{"formula": "SbSeBr", "sg": "No. 186", "case": "in the unit cell of SbSeCl", "xc": "r²SCAN+D3(BJ)", "bulk modulus [GPa]": 40}
{"formula": "In7GaSe4S4", "sg": "No. 156", "case": "(0001) in-plane biaxial strain of +1.5%", "xc": "rev-vdW-DF2", "theoretical band gap [eV]": 0.24}